At the r2SCAN+rVV10 level, P4mm PbTiO3(100) on I4mm Pb2ZrTiO6(110) [perovskite (100)] shows a work of separation of 2.43 J/m², a shortest distance across of 2.00 Å and an interface dipole of 0.297 eV.
According to r2SCAN+rVV10, an Al(110) (Fm-3m)/LuTaO4(010) (P2/c) stack (remark: this method failed a lab check: work of separation) has a work of separation of 0.604 J/m².
According to r2SCAN+rVV10 with HSE06 band edges, the LaAlO3(110) (Pm-3m)/ZnS(110) (F-43m) heterojunction has a valence offset (film less substrate) of -2.05 eV and a conduction offset (film less substrate) of -0.587 eV.
At the r2SCAN+rVV10 level, a TiGe2(001) (Fddd)/SiO2(10-11) (P3221) stack, coincidence cell 2 shows a shortest distance across of 1.83 Å.
According to r2SCAN+rVV10, a MgI2/GeH heterobilayer has a binding energy of 6.88 meV/Å², a spacing of 2.91 Å and an interface dipole of -0.0528 eV.
According to r2SCAN+rVV10, Fm-3m Au(111) on R-3c AlF3(0001), fit 4 has a shortest distance across of 3.04 Å and an interface dipole of 0.186 eV.
At the r2SCAN+rVV10 with HSE06 band edges level, a PtSSe/MgAl2Se4 heterobilayer (remark: this method failed a lab check: barrier for holes) shows a hole barrier from the lower sheet into the upper of 0.610 eV.
According to r2SCAN+rVV10, a KYS2(0001) (R-3m)/BaO2H2(001) (P21/c) stack has a work of separation of 0.973 J/m² and a shortest distance across of 2.39 Å.